## MoYN3 in Cmcm
HSE06 hybrid DFT results
theoretical energy band gap: 1.5 eV

## Ga2GeO5 in Pnnm
GW (G₀W₀@r²SCAN) results
theoretical energy band gap: 5.4 eV

## NiCo2 in C2/m
HSE06 hybrid DFT results
theoretical energy band gap: 0.0 eV

## Fe4Nb4Si7 in I4/mmm
r2SCAN meta-GGA results
theoretical energy band gap: 0.0 eV

## NaTl2CuTe2 in Ibam
r²SCAN+rVV10 results
theoretical energy band gap: 1.0 eV

## InGdRb2O4 in P-3m1
HSE06 hybrid DFT results
theoretical energy band gap: 3.5 eV

## Sn2Ba4O in P21/m
HSE06 hybrid DFT results
theoretical energy band gap: 0.0 eV

## La3MnSe6 in Cmc21
HSE06 hybrid DFT results
theoretical energy band gap: 0.0 eV

## MnThPN in P4/nmm
HSE06 hybrid DFT results
theoretical energy band gap: 1.5 eV

## TbSmNa2Se4 in P2/m
HSE06 hybrid DFT results
remark: 4f levels left out
theoretical energy band gap: 2.5 eV

## Na3Np3ZrS8 in R-3m
HSE06 hybrid DFT results
theoretical energy band gap: 1.0 eV

## MgTe in P4/nmm
HSE06 hybrid DFT results
theoretical energy band gap: 2.6 eV
expt.: MgTe (phase not stated): band gap 3.49 eV

## CrAlO3 in R-3
HSE06 hybrid DFT results
theoretical energy band gap: 5.3 eV

## Ca2PtP2 in C2/m
HSE06 hybrid DFT results
theoretical energy band gap: 0.0 eV

## SrEuCu2S2F2 in P4mm
HSE06 hybrid DFT results
theoretical energy band gap: 2.3 eV

## Zn6Ba3Si4TeO20 in C2/m
HSE06 hybrid DFT results
theoretical energy band gap: 4.7 eV
expt.: Zn6Ba3Si4TeO20 (monoclinic): band gap 4.4 eV